DFT results

With DFT-PBEsol, we obtain for the (11-20) facet of ordered NaLiTe0.5Se0.5 (R3m) (7.1 Å slab) an electron affinity χ of 2.42 eV.
With MACE-MPA-0 (machine-learned potential), we obtain for AuCu3 (P-6m2) an elastic stiffness coefficient c44 of 32.14 GPa.
With DFT-HSE06, we obtain for the (11-20) facet of ordered In0.5Ga0.5Sb0.5As0.5 (R3m) (10.8 Å slab) a valence band maximum below the vacuum level of 5.06 eV.
Calculations on the (110) surface of anatase-type SnO2 (I41/amd) (5.7 Å film) with DFT-PBEsol yield an E_surf of 1.30 J m⁻².
With r²SCAN+D3(BJ), we obtain for an ultrathin sheet of GaSeTeTl (R3m) (thickness of 2 layers) a cleavage energy E_cl of 0.36 J m⁻².
With PET-OMAD-S (machine-learned potential), we obtain for Ti4PdPt3Si4 (P-43m) a volume per atom of 16.5 Å3/atom.
With DFT (LDA), we obtain for the (110) surface of TaNO (C2/m) (7.4 Å film) an electron affinity χ of 4.33 eV.
Calculations on Hf2NiSi4Ti (Pm) with DFT-PBEsol yield a calculated bandgap energy of 0.00 eV.